Computed values

GGA-PBE predicts that a 2D sheet of Sn3V2O8 has an ionization potential (IP) of 5.65 eV.

GGA-PBE gives a 2D sheet of SnS an ionization potential (IP) of 4.63 eV.

DFT-LDA predicts that a 2D sheet of Si3C5 (+0.8% in-plane biaxial strain) (remark: doubtful) has an ionization potential (IP) of 5.19 eV.

PBEsol+D3(BJ) predicts that a 2D sheet of GaSbBr6 has an ionization potential (IP) of 6.71 eV.

revPBE+D3 predicts that a 2D sheet of CaCdCl4 has an ionization potential (IP) of 8.13 eV.

DFT-LDA gives a 2D sheet of CrCl3 an ionization potential (IP) of 6.70 eV.

DFT-LDA gives a 2D sheet of MoSe2 (+0.75% in-plane biaxial strain) an ionization potential (IP) of 5.66 eV.

r²SCAN gives a 2D sheet of ordered Hf0.5Zr0.5S2 (-3% in-plane biaxial strain) an ionization potential (IP) of 6.52 eV.

GGA-PBE predicts that a 2D sheet of BP has an ionization potential (IP) of 5.12 eV.

GGA-PBE gives a 2D sheet of InNbS4 an ionization potential (IP) of 6.14 eV.

rev-vdW-DF2 gives a 2D sheet of MoS2 an ionization potential (IP) of 5.96 eV.

GGA-PBE gives a sheet of AlN an ionization potential (IP) of 5.32 eV.

GGA-PBE gives a 2D sheet of ZrTiS2Se2 (uniaxial strain of +0.5% in the sheet plane, transverse to the shortest primitive vector) an ionization potential (IP) of 5.64 eV.

PW91 predicts that a 2D sheet of Zr3GeSSe7 (remark: doubtful) has an ionization potential (IP) of 5.86 eV.

HSE06@PBE gives a sheet of HfSe2 an ionization potential (IP) of 5.87 eV.

GGA-PBEsol gives a 2D sheet of AuGaBr4 (fixed AgGaBr4 cell) an ionization potential (IP) of 5.54 eV.

HSE03 gives a 2D sheet of ZrSnS2Se2 (+1% uniaxial strain along the shortest lattice vector) (remark: doubtful) an ionization potential (IP) of 6.45 eV.

r²SCAN predicts that a 2D sheet of CaH4CdO4 has an ionization potential (IP) of 4.88 eV.

SCAN gives a 2D sheet of GeSc2Te4 (+1.6% uniaxial strain along the shortest lattice vector) an ionization potential (IP) of 5.52 eV.

DFT-LDA gives a 2D sheet of CdSnO2 (fixed PbSnO2 cell) an ionization potential (IP) of 4.69 eV.

GGA-PBEsol gives a sheet of Sb2Se3 an ionization potential (IP) of 5.27 eV.

PBE+rVV10L gives a sheet of TiTe2 an ionization potential (IP) of 5.27 eV.

HSEsol predicts that a sheet of TiSnF8 (+1% biaxial strain in its plane) has an ionization potential (IP) of 12.49 eV.

HSE gives a sheet of WMoO6 (remark: doubtful) an ionization potential (IP) of 9.19 eV.

PBE+D3(BJ) gives a 2D sheet of Sb2SeTe2 (+3% uniaxial strain along the shortest lattice vector) an ionization potential (IP) of 5.06 eV.

GGA-PBEsol predicts that a sheet of GeSe2 (+3.2% biaxial strain in its plane) has an ionization potential (IP) of 5.87 eV.

HSE06@PBE gives a 2D sheet of Sb4SSe2Te3 (remark: doubtful) an ionization potential (IP) of 5.46 eV.

DFT-LDA gives a 2D sheet of ZrSe2 an ionization potential (IP) of 5.65 eV.

HSE06@PBE gives a 2D sheet of MoTe2 (uniaxial strain of +1.6% in the sheet plane, transverse to the shortest primitive vector) an ionization potential (IP) of 4.99 eV.

r²SCAN gives a 2D sheet of ordered Mo0.5W0.5Te2 an ionization potential (IP) of 4.91 eV.

PBE+D3(BJ) predicts that a sheet of Sb2Te3 (+1% biaxial strain in its plane) has an ionization potential (IP) of 4.97 eV.

HSE predicts that a sheet of ZrNBr (-2% biaxial strain in its plane) has an ionization potential (IP) of 6.79 eV.